Simulation summary

According to r²SCAN, Pd4Sb (space group Cmmm) has a reflectance (450 nm) of 54 %, a reflectance (550 nm) of 56 %, a reflectance (633 nm) of 57 % and a reflectance (650 nm) of 58 %.
At the r²SCAN level, Ti4HgCdN2 (space group P-6m2) shows a reflectance (450 nm) of 49 %, a reflectance (550 nm) of 53 %, a reflectance (633 nm) of 53 % and a reflectance (650 nm) of 54 %.
According to r²SCAN, Y6SeS5 (space group C2/m) has a reflectance (450 nm) of 39 %, a reflectance (550 nm) of 71 %, a reflectance (633 nm) of 80 % and a reflectance (650 nm) of 81 %.
At the r²SCAN level, LaSc2Zn3 (space group P4/mmm) shows a reflectance (450 nm) of 57 %, a reflectance (550 nm) of 53 %, a reflectance (633 nm) of 52 % and a reflectance (650 nm) of 52 %.
At the r²SCAN level, GaHf4S8 (space group R-3m) shows a reflectance (450 nm) of 34 %, a reflectance (550 nm) of 26 %, a reflectance (633 nm) of 23 % and a reflectance (650 nm) of 23 %.
According to r²SCAN, Sc12Cu6In (space group Im-3) has a reflectance (450 nm) of 50 %, a reflectance (550 nm) of 58 %, a reflectance (633 nm) of 60 % and a reflectance (650 nm) of 61 %.
At the r²SCAN level, Rb2YbNb2O7 (space group I4/mmm) shows a reflectance (450 nm) of 12 %, a reflectance (550 nm) of 11 %, a reflectance (633 nm) of 11 % and a reflectance (650 nm) of 11 %.
At the r²SCAN level, SrCaCd2Pb2 (space group P3m1) shows a reflectance (450 nm) of 65 %, a reflectance (550 nm) of 68 %, a reflectance (633 nm) of 65 % and a reflectance (650 nm) of 63 %.
According to r²SCAN, LaPdAgAu (space group R3m) has a reflectance (450 nm) of 47 %, a reflectance (550 nm) of 49 %, a reflectance (633 nm) of 52 % and a reflectance (650 nm) of 54 %.
At the r²SCAN level, LaPdGa2 (space group R-3m) shows a reflectance (450 nm) of 48 %, a reflectance (550 nm) of 42 %, a reflectance (633 nm) of 53 % and a reflectance (650 nm) of 55 %.
At the r2SCAN+rVV10 level, AgTe2Se3 (space group Immm) shows a reflectance (450 nm) of 75 %, a reflectance (550 nm) of 72 %, a reflectance (633 nm) of 70 % and a reflectance (650 nm) of 70 %.
According to r²SCAN, ScMg3Pd12 (space group P4/mmm) has a reflectance (450 nm) of 60 %, a reflectance (550 nm) of 56 %, a reflectance (633 nm) of 53 % and a reflectance (650 nm) of 52 %.
At the r²SCAN level, YNi3P2 (space group C2/m) shows a reflectance (450 nm) of 41 %, a reflectance (550 nm) of 44 %, a reflectance (633 nm) of 46 % and a reflectance (650 nm) of 46 %.
According to r2SCAN+rVV10, Ti2TaS6 (space group P-31m) has a reflectance (450 nm) of 28 %, a reflectance (550 nm) of 42 %, a reflectance (633 nm) of 40 % and a reflectance (650 nm) of 40 %.
At the r²SCAN level, Ag5Au4In (space group C2/m) shows a reflectance (450 nm) of 64 %, a reflectance (550 nm) of 77 %, a reflectance (633 nm) of 85 % and a reflectance (650 nm) of 87 %.
According to r²SCAN, Y2Ru2Sn2C (space group C2/m) has a reflectance (450 nm) of 42 %, a reflectance (550 nm) of 42 %, a reflectance (633 nm) of 47 % and a reflectance (650 nm) of 48 %.
According to r²SCAN, Pt2AlSi (space group P21/m) has a reflectance (450 nm) of 52 %, a reflectance (550 nm) of 49 %, a reflectance (633 nm) of 50 % and a reflectance (650 nm) of 50 %.
According to r²SCAN, palladseite (Pd17Se15) has a reflectance (450 nm) of 42 %, a reflectance (550 nm) of 46 %, a reflectance (633 nm) of 46 % and a reflectance (650 nm) of 46 %.
At the r²SCAN level, Hf2BBi (space group P63/mmc) shows a reflectance (450 nm) of 50 %, a reflectance (550 nm) of 60 %, a reflectance (633 nm) of 60 % and a reflectance (650 nm) of 59 %.
According to r²SCAN, Y2AuZn16 (space group R3m) has a reflectance (450 nm) of 63 %, a reflectance (550 nm) of 58 %, a reflectance (633 nm) of 55 % and a reflectance (650 nm) of 56 %.
At the r²SCAN level, BaSr2Ga2Sn2 (space group Immm) shows a reflectance (450 nm) of 46 %, a reflectance (550 nm) of 46 %, a reflectance (633 nm) of 42 % and a reflectance (650 nm) of 42 %.
At the r²SCAN level, La2Pd2Al3 (space group C2/m) shows a reflectance (450 nm) of 52 %, a reflectance (550 nm) of 57 %, a reflectance (633 nm) of 56 % and a reflectance (650 nm) of 56 %.
At the r²SCAN level, fcc potassium shows a reflectance (450 nm) of 86 %, a reflectance (550 nm) of 92 %, a reflectance (633 nm) of 93 % and a reflectance (650 nm) of 94 %.
At the r²SCAN level, Ta4Zn3 (space group P6/mmm) shows a reflectance (450 nm) of 59 %, a reflectance (550 nm) of 58 %, a reflectance (633 nm) of 56 % and a reflectance (650 nm) of 56 %.
At the r²SCAN level, ScHf2ZrP4 (space group P2/m) shows a reflectance (450 nm) of 36 %, a reflectance (550 nm) of 35 %, a reflectance (633 nm) of 35 % and a reflectance (650 nm) of 36 %.
At the r²SCAN level, Ti6MoZn5 (space group Cmmm) shows a reflectance (450 nm) of 54 %, a reflectance (550 nm) of 54 %, a reflectance (633 nm) of 54 % and a reflectance (650 nm) of 54 %.
At the r²SCAN level, MgHfGa (space group P63/mmc) shows a reflectance (450 nm) of 57 %, a reflectance (550 nm) of 51 %, a reflectance (633 nm) of 50 % and a reflectance (650 nm) of 50 %.
According to r²SCAN, RhPt4 (space group I4/m) has a reflectance (450 nm) of 73 %, a reflectance (550 nm) of 76 %, a reflectance (633 nm) of 77 % and a reflectance (650 nm) of 78 %.
At the r2SCAN+rVV10 level, PtAlTe4 (space group C2/m) shows a reflectance (450 nm) of 44 %, a reflectance (550 nm) of 55 %, a reflectance (633 nm) of 55 % and a reflectance (650 nm) of 54 %.
At the r²SCAN level, La3Rh2Pd2Ge4 (space group Immm) shows a reflectance (450 nm) of 41 %, a reflectance (550 nm) of 40 %, a reflectance (633 nm) of 44 % and a reflectance (650 nm) of 46 %.
According to r²SCAN, Er6Ni2Sn (space group Immm) has a reflectance (450 nm) of 49 %, a reflectance (550 nm) of 52 %, a reflectance (633 nm) of 55 % and a reflectance (650 nm) of 55 %.
According to r²SCAN, Zr3GeC (space group Cmcm) has a reflectance (450 nm) of 44 %, a reflectance (550 nm) of 44 %, a reflectance (633 nm) of 44 % and a reflectance (650 nm) of 44 %.